Calculated properties

Sb2Te3, recoiling Te atom, tetradymite structure, bonded to 3 Sb, 140-atom cell at 0 K, at r2SCAN+rVV10's lattice, kicked about 3° off the line of one of its bonds, away from that neighbour, 86° from pointing at a bonded neighbour, 122° from the c axis, on a line that passes 1.2 Å from the Te atom 3.7 Å ahead, one trajectory after a recoil of 11.9 eV by RPBE on r2SCAN geometries (remark: not checked against measurements) -> max. PE over trajectory frames (perfect lattice taken as zero) 8.92 eV
AlAs (aluminum arsenide) [F-43m], struck As lattice atom, PKA coordinated by 4 Al, 144-atom supercell, 0 K, recoil direction [-0.2 -1 -0.57], 29° from the direction to a bonded neighbor, impact parameter 1.2 Å with the Al atom 2.1 Å ahead, single trajectory, PKA energy 29.7 eV by r2SCAN molecular dynamics -> ΔE_pot at 675.39 fs (relative to the pristine crystal) 16.32 eV